DFT results

BaSr2Ti3O9 (space group P-3m1) | r2SCAN meta-GGA (remark: doubtful: the cell and its end members may not have kept one structure) | energy relative to the composition-weighted average of BaTiO3 and SrTiO3 in their Pm-3m forms: 4.802 meV atom⁻¹